DFT results

Mg segregated at the Σ9 (221)[11̄0] symmetric tilt grain boundary in fcc Cu, one solute atom per 0.77 nm² | r2SCAN (remark: this method missed its lab check) | segregation energy from a substitutional site in bulk Cu (negative if bound) (most stable site) -0.33 eV